Computed values

According to GGA-PBEsol, SnSi2Ge3 (P3m1, #156) has a lattice parameter a of 4.055 Å and a c of 9.966 Å.
According to DFT-LDA, substitutional cadmium (CdAl) in face-centered cubic aluminum (1 in every 27 substituted) has a mean density of states in a window of roughly ±0.4 eV centred on E_F of 0.387 states/eV per atom.
At the GGA-PBEsol level, neutral platinum on the tellurium site (PtTe) in Y2Pt2SiTe (R3m, #160) (24-atom supercell) shows a mean density of states in a window of roughly ±0.4 eV centred on E_F of 0.335 states/eV per atom.
According to GGA-PBE, iron at the ruthenium position (FeRu) in FeSi-type ruthenium monosilicide (P213, #198) (6.25% Fe substitution) has a calculated electronic gap between occupied and empty levels of 0.163 eV.
According to GGA-PBE, TaNb2C3(001) (I4/mmm, #139) (thickness t = 20.0 Å) has a mean density of states in a window of roughly ±0.2 eV centred on E_F of 0.316 states/eV per atom.
At the HSE06@PBE level, hexagonal cadmium sulfide(11-20) (thickness t = 10.3 Å) shows a CBM depth below vacuum of 4.05 eV. Experiment gives CdS (P63mc) an electron affinity of 4.5 eV (approximate value).
At the r²SCAN+D3(BJ) level, In2GaAlN4(11-20) (P3m1, #156) (thickness t = 5.1 Å) shows an ionisation energy of 5.36 eV.
At the PBE+D3 level, In2GaAsSb2(010) (Imm2, #44) (thickness t = 6.7 Å) (remark: doubtful: it includes the strain energy of another functional's geometry) shows a specific surface energy of 0.60 J m⁻².
At the rev-vdW-DF2 level, Nb3SeS5 (Cm, #8) (remark: doubtful) shows a mean density of states in a window of roughly ±0.4 eV centred on E_F of 0.703 states/eV per atom.
According to GGA-PBEsol, a neutral hydrogen vacancy (VH) (site 2 of 2) in H2CdGeO4 (Pm, #6) (32-atom simulation cell, with respect to the elemental phases) has a formation energy of 2.68 eV.
According to mBJ, AlInGa2O6 (R3) (remark: doubtful) has a m_h* (harmonic average over directions) of 1.991 m₀.
According to SevenNet-l3i5 (machine-learned potential), the (110) surface of zinc-blende CdTe (F-43m) (4.5 Å film) has a specific surface energy of 0.14 J m⁻².
At the GGA-PBEsol level, spinel zinc aluminum selenide shows an average ε_∞ of 8.255, a zero-frequency electronic refractive index (directional average) of 2.873 and a signed birefringence (n_ε − n_ω) of 0.000.
According to GGA-PBE, phosphorus at the nitrogen position (PN) in δ′-niobium nitride (5.56% P substitution) has a mean density of states in a window of roughly ±0.4 eV centred on E_F of 0.250 states/eV per atom.
According to MACE-MPA-0 (machine-learned potential), MgZnCdHgSe4 (Pm, #6) has a mean atomic volume of 27.9 Å^3/atom.
At the HSE level, a 2D sheet of Nb4SiTe4 (Pbam, #55) (2 monolayers) (remark: doubtful: the step to a band edge, which was taken from another method's bands, may not hold here) shows a calculated minimum direct energy gap of 0.221 eV.